| formula | space group | theory | calculated density [g/cm3] | formation energy ΔE_cp relative to the most competing phases [meV/atom] | E_coh [eV atom⁻¹] |
|---|---|---|---|---|---|
| Na2PdF4 | P21/c | r2SCAN+rVV10 | 4.14 | -28 | 3.82 |